Simulation summary

Rb3Na3CrBr8 (C2/m); r²SCAN+U+rVV10; site moments (Cr): 3.62 μB
ordered Sc₃GeTe₀.₅S₁.₅ (C2/m); DFT (r2SCAN) (remark: metallic, and in good metals electrons carry most of the heat); bulk over shear modulus: 1.50; longitudinal sound speed: 6.03 km/s; transverse sound speed: 3.58 km/s; mean sound speed: 3.97 km/s; Debye temperature: 434 K; minimum lattice thermal conductivity: 0.99 W/(m K)
BiMgMnO₆ (P1̄); DFT (r2SCAN); electron density of states mass: 1.7 m_e; effective density of conduction states at 300 K: 5.6e+19 per cm³; distance to the next conduction band of its spin: 0.00 eV; distance to the conduction bottom of the other spin: 1.45 eV; hole mass: 2.1 m_e; hole density of states mass: 1.6 m_e
GaY₅Zn₂ (I4/mcm); DFT (r2SCAN); quadrupole coupling size (Ga): 15.6 MHz; highest NQR line (Ga): 7.79 MHz
CoLaRu (Imma); hybrid DFT (HSE06); computed band gap: 0.00 eV
Cu₂Hf₃Zn₇ (R3̄m); DFT (r2SCAN); field gradient Vzz (Cu): -2.02 ×10²¹ V/m²; field gradient's asymmetry (Cu): 0.00; quadrupole coupling size (Cu): 10.7 MHz; highest NQR line (Cu): 5.37 MHz
Th2S3-type O₃Ti₂; r²SCAN+U; mean Bader charge (Ti): 1.98 e; mean Bader charge (O): -1.32 e
H₈IrO₈Sr₂ (P2₁/c); DFT (r2SCAN); electron density of states mass: 9.4 m_e; effective density of conduction states at 300 K: 7.2e+20 per cm³; distance to the next conduction band of its spin: 0.00 eV; distance to the conduction bottom of the other spin: 2.62 eV; hole mass: 14 m_e; hole density of states mass: 13 m_e
PScTeY (R3m); DFT (r2SCAN); nearest neighbours (Sc–P): 2.64 Å; nearest neighbours (Y–P): 2.80 Å; nearest neighbours (Sc–Te): 3.00 Å
C₂PSnZr₄ (P6̄m2); DFT (r2SCAN); band centre from the Fermi level (filled shells, C 2p): -3.07 eV; electrons per atom (filled shells, P 3p): 3.8; band centre from the Fermi level (filled shells, P 3p): -2.91 eV
B₄F₂Gd₄O₁₁ (C2/c); DFT (r2SCAN); elastic constant (C11): 273 GPa; elastic constant (C12): 95.1 GPa; elastic constant (C13): 88.7 GPa; elastic constant (C22): 264 GPa; elastic constant (C23): 117 GPa; elastic constant (C33): 254 GPa
LaPdAl3 (I4mm); DFT (r2SCAN); electrons per atom (filled shells, La 5d): 2.2; band centre from the Fermi level (filled shells, La 5d): -2.00 eV; electrons per atom (filled shells, La 4f): 0.1; band centre from the Fermi level (filled shells, La 4f): -1.56 eV; electrons per atom (filled shells, Pd 4d): 9.3; band centre from the Fermi level (filled shells, Pd 4d): -3.67 eV
BiPt₅Si (P4/mmm); DFT (r2SCAN) (remark: elastically unstable); elastic constant (C11): 256 GPa; elastic constant (C12): 208 GPa; elastic constant (C13): 143 GPa; elastic constant (C33): 247 GPa; elastic constant (C44): -12.6 GPa; elastic constant (C66): 111 GPa
Hf₃Ir₆Si₅ (Pmmn); DFT (r2SCAN); states at the Fermi level: 0.25 per eV per atom
Ca₃Ru₂Zn₉ (Immm); DFT (r2SCAN); interband ε2 (3 eV): 9.1; interband ε2 (5 eV): 4.4
Ba₂InPaS₆ (P2₁/c); r²SCAN+rVV10; energy above hull: 0.0 meV/atom; cohesive energy: 5.13 eV/atom; density: 5.11 g/cm³; formation energy with spin-orbit coupling: -1.897 eV/atom
CuGa₂Pt₄Y (R3̄m); DFT (r2SCAN); electrons per atom (filled shells, Ga 4s): 1.2; band centre from the Fermi level (filled shells, Ga 4s): -7.39 eV; electrons per atom (filled shells, Ga 4p): 2.3; band centre from the Fermi level (filled shells, Ga 4p): -4.08 eV
Cs₂InLiP₂ (Ibam); r²SCAN+rVV10 shifted to the HSE06 gap; refractive index at 589 nm (along a): 2.93; refractive index at 589 nm (along b): 2.78; refractive index at 589 nm (along c): 3.08
Ni₂Si₃Sr (Cmcm); DFT (r2SCAN); quadrupole coupling size (Ni): 10.0 MHz; highest NQR line (Ni): 5.09 MHz
As₂CsRb₂ (C2/m); r²SCAN+rVV10; net magnetic moment: 0.00 μB/atom
Cr₄O₉P₂ (P2₁/c); r²SCAN+U; electrons per atom (filled shells, Cr 3d): 4.4; band centre from the valence band top (filled shells, Cr 3d): -1.86 eV; electrons per atom (filled shells, P 3p): 1.1; band centre from the valence band top (filled shells, P 3p): -8.09 eV; electrons per atom (filled shells, O 2p): 5.1; band centre from the valence band top (filled shells, O 2p): -5.76 eV
Br₅Cs₃Hg (Pnma); r²SCAN+rVV10 shifted to the HSE06 gap; onset of direct absorption at 1 per μm: 3.70 eV; computed onset above band gap: 0.08 eV; onset of direct absorption at 10 per μm: 4.10 eV; direct absorption at 589 nm: 0.00 per μm; efficiency of an ideal solar cell 0.5 μm thick by direct absorption: 0.6 %
PSe₅Ti₄ (C2/m); DFT (r2SCAN); shear modulus: 47.4 GPa; Young's modulus: 116 GPa; Poisson ratio: 0.22; density: 5.15 g/cm³; hydrostatic bulk modulus: 68.2 GPa; universal anisotropy index: 0.28
IO₃Tl (R3m); r²SCAN shifted to the HSE06 gap; refractive index at 589 nm (across c): 2.24; refractive index at 589 nm (along c): 2.04; vs expt.: IO3Tl (phase not stated): refractive index = 2.04 (at 532 nm, in the basal plane, 298 K), refractive index = 1.87 (at 532 nm, along c, 298 K)
AlCo₃Y₂ (P6₃/mmc); DFT (r2SCAN); magnetisation: 0.46 T; spin polarisation at Fermi level: -57 %
ordered BaCu₂Sb₁.₅As₀.₅ (P4̄m2); DFT (r2SCAN); nearest neighbours (Cu–As): 2.63 Å; nearest neighbours (Cu–Sb): 2.63 Å; nearest neighbours (Ba–Cu): 3.50 Å
ordered Sn₀.₈Ge₀.₂Te (I4); r²SCAN+rVV10; hole mass (in the ab plane): 0.088 m_e; hole mass (along c): 0.19 m_e
Fe₃Ni₂O₂₄P₆Sb (R3); r²SCAN+U; energy above hull: 22 meV/atom; density: 3.73 g/cm³; formation energy with spin-orbit coupling: -2.114 eV/atom
La2Ir4GaSn3 (P-4m2); DFT (r2SCAN); volume: 21.2 Å³/atom
Ba₂CaZn (P4/mmm); DFT (r2SCAN); unscreened plasma energy of free electrons: 3.13 eV; least unscreened plasma energy over polarisations: 2.92 eV; lowest plasmon: 7.69 eV; plasmonic quality −ε1/ε2 at 633 nm: 1.0; sunlight absorbed by an opaque piece: 39 %; daylight through a 10 nm film: 51 %
As₃Cu₂Mg₃O₁₂ (C2/c); DFT (r2SCAN); bulk over shear modulus: 2.35; longitudinal sound speed: 6.54 km/s; transverse sound speed: 3.41 km/s; mean sound speed: 3.82 km/s; Debye temperature: 498 K; minimum lattice thermal conductivity: 1.4 W/(m K)
ordered YTe₀.₂₅Se₀.₅S₀.₂₅ (P2/m); DFT (r2SCAN); permittivity at 633 nm (ε1): -6.1; permittivity at 633 nm (ε2): 8.4